Calculated properties

| Formula | Space group | Case | Method | Result |
|---|---|---|---|---|
| Ca1 F6 Pd1 | Fm-3m, No. 225 | under biaxial strain of +3% in the (111) plane | WC | computed band gap 2.0 eV |
| Hf1 S3 Te3 Zr2 | Cm, No. 8 | - | r2SCAN+D3(BJ) | lattice constant a 19.72 Å; lattice constant b 3.790 Å; lattice constant c 6.537 Å; density 5.735 g/cm³; mean distance to the nearest neighbour 2.647 Å; β of the conventional cell 95.53 ° |